Calculated properties

According to rev-vdW-DF2, SiH<sub>2</sub>Cl on CoSi(100) (Co/Si termination) precovered by N,N′-dimethylacetamidinate at 3.2 per nm² (1.56 nm² cell, Me-amd: N,N'-dimethylacetamidinate) (remark: the layer has a lower arrangement that the search missed) has a shortest bond from adsorbate Si to surface Co of 2.25 Å, a Si-H bond length within the adsorbate of 1.51 Å and a Si-Cl bond length within the adsorbate of 2.22 Å.
At the rev-vdW-DF2 level, SiI adsorbed on Co/Si-terminated CoSi2(110) shows a shortest bond from adsorbate Si to surface Co of 2.54 Å, a shortest bond from adsorbate Si to surface Si of 2.60 Å and a Si-I bond length within the adsorbate of 2.48 Å.